Calculated properties

Formula  System  Theory  Remark  Result
amorphous ternary oxide containing indium and zinc in a mole ratio of 1 to 2  O atom (bonded to 1 In and 3 Zn; 2.56 Å from the defect) at an O vacancy with one H 3.9 Å away (charge -1; as H on metal; the missing O was bonded to 1 In and 3 Zn; the metals nearest to the vacant site are In at 1.7 Å, Zn at 1.8 Å, In at 2.4 Å, In at 2.5 Å and Zn at 3.2 Å)  r2SCAN  not checked against measurements; a learned potential made the glass; it may ionize in a larger cell; metals trap two of the electrons, and in HSE06 such forms are almost never as stable as charge +1; includes a lasting rearrangement of the glass; without the cell's charged background, about 0.2 eV higher per unit of positive charge; with the core hole its sign may differ  O 1s binding energy shift in the initial-state approximation, relative to the O mean in the pristine film 0.34 eV; initial-state chemical shift of the O 1s XPS binding energy from the same atom's defect-free value -0.32 eV
Si–N scission reaction between F⁻ and a water-solvated silicon nitride cluster (Si(NH₂)₂(OH)-NH₂)  3 extra explicit H2O, [etchant] = 1 M, associative pathway  LC-ωPBE-D3(BJ)/SMD//B3LYP-D4  this method missed its lab check; in ωB97M-V/SMD it lies below a neighboring minimum, so is no barrier from that side  relative Gibbs energy of the third transition state (hydrogen transfer, 25 °C, separated reactants = 0) 35.6 kJ/mol; free energy of the Si–N bond-breaking transition state TS4 relative to the isolated reactants at 25 °C 38.2 kJ/mol
the reaction Rh(C2H4)2(Cp)* → Rh(C2H4)2* + (Cp)* on Rh(211) precovered with 1.7 (Cp) per nm²  1.78 nm² cell  harmonic transition-state theory on rev-vdW-DF2  this method missed its lab check on clean surfaces' barriers; the saddle has no imaginary mode on a rigid slab; the search may have missed a lower arrangement of the layer; the saddle is mainly another motion than the bond's breaking; may be too fast, as any rise to the separated fragments isn't counted  log10 of the reactive sticking probability at 300 °C, assuming no blocking by the layer 0.0
diffusion of the pair of substitutional P and a vacancy on Rh sites along the Σ3 (111)[1-10] symmetric tilt grain boundary in CsCl-type RhAl  -  PBEsol  not checked against measurements  segregation energy relative to the same defect in bulk RhAl (negative = favourable) -2.30 eV